DFT results

crystal & space group & functional & result & experimental value \\
\hline
Sr$_{4}$AuIn & C2/c & r²SCAN & number of electrons in occupied 5d states per Au atom 9.9; centre of gravity of the occupied Au 5d states with respect to the Fermi energy -4.69 eV; number of electrons in occupied 5s states per In atom 1.7; centre of gravity of the occupied In 5s states with respect to the Fermi energy -5.15 eV; number of electrons in occupied 5p states per In atom 3.6; centre of gravity of the occupied In 5p states with respect to the Fermi energy -0.94 eV & - \\
Hf$_{6}$PtZn$_{5}$ & Immm & r²SCAN & real permittivity ε′ at 633 nm 0.55; ε$_{2}$ at 633 nm 22 & - \\
ordered Sr$_{0.5}$Ca$_{2.5}$Zn$_{2}$ & P4/mmm & r²SCAN & density of electronic states at ε$_{F}$ 0.75 per eV per atom & - \\
ZnO & - & r²SCAN & B/G 3.57; longitudinal elastic wave velocity (v$_{l}$) 6.00 km s⁻¹; transverse wave speed c$_{T}$ 2.71 km s⁻¹; average sound velocity 3.06 km s⁻¹; Debye temperature 400 K; lower limit of lattice thermal conductivity 1.2 W m⁻¹ K⁻¹ & longitudinal speed of sound 6.4 km/s (zincite), transverse speed of sound 2.833 km/s (wurtzite, single crystal, 293 K, Hill average from single-crystal constants, ultrasonic pulse), Debye temperature 410 K (zincite, from elastic constants) \\